orthorhombic Ge$_4$Se$_5$Sn (space group Immm), ε_[001] = +2%, uniaxial by DFT (r2SCAN) → computed band gap E$_g$ 0.0 eV
tetragonal GeN$_8$PbSi$_4$ (space group I$\bar{4}$), +1.5% shear deformation between [100] and [001] by DFT (r2SCAN) → computed band gap E$_g$ 2.2 eV